First-principles data

ωB97M-V/SMD//B3LYP-D4 with no outer waters gives aqueous-phase [TaO(C3H7NO2)(OH)3(H2O)] (distorted octahedral, singlet, ligand bound by 1 carboxyl O, protonated at amine N; ligand, in any protonation state: L-alaninate) a Wiberg bond order from Ta to the ligand's carboxyl O of 0.39, a Wiberg bond order from Ta to oxo of 1.68, a lowest Wiberg bond order from Ta to hydroxide of 0.75, a highest Wiberg bond order from Ta to hydroxide of 0.80 and a Wiberg bond order from Ta to water of 0.20.